GaAl2As2Sb in P1, #1, neutral Ga on the As site (GaAs) (site 2 of 4), 48-atom cell / DD-r2SCANH (remark: doubtful) / total spin moment per cell 2 μB
cesium manganese chloride in Pm-3m, #221, neutral H at an interstitial site (H_{i}), 30-atom cell / PBEsol / total spin moment per cell 1 μB / highest spin magnetic moment among all atomic sites 4.303 μB
Ca3NbN3 in Cmcm, C substituting for N (6-fold site), 1 in 12 / HSE06 (remark: doubtful) / total spin moment per cell 0.001 μB / highest spin magnetic moment among all atomic sites 0.245 μB
RbAlS2 in C2, #5, Zn substitutional on Al (ZnAl) (site 1 of 2), 25% Zn / PBEsol / total spin moment per cell 1 μB / highest spin magnetic moment among all atomic sites 0.115 μB
SnSi2 in P2/m, #10, N substitutional on Si (NSi) (site 2 of 4), 1 in 16 / r2SCAN (remark: doubtful: the moment doesn't fit the electron count, so bands are partly filled on this k-mesh) / total spin moment per cell 0.695 μB / highest spin magnetic moment among all atomic sites 0.221 μB
La2TaNbO8 in P2, #3, P substitutional on O (PO) (site 1 of 4), 6.25% P / optB88-vdW / total spin moment per cell 1 μB / highest spin magnetic moment among all atomic sites 0.631 μB
KNa4CuO2Se in P4/mmm, #123, Sb substitutional on Se (SbSe), 1 in 4 / LDA+U (remark: doubtful) / total spin moment per cell 0.333 μB / highest spin magnetic moment among all atomic sites 0.195 μB
In6AlP5Sb2 in P1, #1, Ge substitutional on Sb (GeSb) (site 1 of 2), 1 in 4 / HSE06 (remark: doubtful) / total spin moment per cell 0.000 μB / highest spin magnetic moment among all atomic sites 0.000 μB
delta-lithium aluminate, neutral Al vacancy (VAl), 40-atom cell / r2SCAN / total spin moment per cell 3 μB / highest spin magnetic moment among all atomic sites 0.589 μB
Hf3PtSe8 in C2/m, #12, neutral Se vacancy (VSe) (site 3 of 4), 36-atom cell / HSE06+D3(BJ) (remark: doubtful) / total spin moment per cell 0.000 μB
Mg3Cd2ZnTe6 in P-4m2, #115, As substitutional on Te (AsTe) (site 2 of 3), 1 in 24 / PBEsol (remark: doubtful) / total spin moment per cell 0.290 μB / highest spin magnetic moment among all atomic sites 0.081 μB
stannite copper zinc germanium sulfide, Ir substitutional on Cu (IrCu), 1 in 8 / r2SCAN+D3(BJ)-ATM (remark: doubtful) / total spin moment per cell 2 μB / highest spin magnetic moment among all atomic sites 0.868 μB